First-principles data

| Crystal | Symmetry | Theory | Result |
|---|---|---|---|
| W3TeF16 | #1 | DD-RSH-CAM with spin-orbit coupling | computed DD-RSH-CAM minimum direct gap minus fundamental gap 0.08 eV |
| Ni15OsIr2Zn2 | #166 | r2SCAN | G-modulus 102 GPa; Young's modulus E 266 GPa |